With r²SCAN, we obtain for Ca3LaRh2 (space group C2/m) a minimum Rh–Rh interatomic distance of 2.73 Å, a NN La–Rh separation of 2.82 Å and a NN Ca–Rh separation of 2.90 Å.

With r²SCAN, we obtain for MnIrGa (space group P-62m) a NN Ir–Ga separation of 2.54 Å and a NN Mn–Ir separation of 2.68 Å.

Calculations on Y2NiCu4Ga3 (space group P-4m2) with r²SCAN yield a NN Cu–Ga separation of 2.38 Å, a NN Ni–Cu separation of 2.41 Å and a NN Y–Cu separation of 3.07 Å.

Calculations on La4Rh (space group I41/amd) with r²SCAN yield a NN La–Rh separation of 2.74 Å.

With r²SCAN, we obtain for YNi2Ga3 (space group Cmcm) a NN Ni–Ga separation of 2.35 Å and a NN Y–Ga separation of 3.03 Å.

With r2SCAN+U, we obtain for CrRhTaO6 (space group P42nm) a NN Cr–O separation of 1.94 Å, a NN Ta–O separation of 1.96 Å and a NN Rh–O separation of 1.98 Å.

Calculations on VCo8 (space group I4/mmm) with r²SCAN yield a minimum Co–Co interatomic distance of 2.46 Å and a NN V–Co separation of 2.51 Å.

Calculations on Ra2CeOsO6 (space group Fm-3m) with r²SCAN yield a NN Os–O separation of 2.00 Å, a NN Ce–O separation of 2.27 Å and a NN Ra–O separation of 3.02 Å.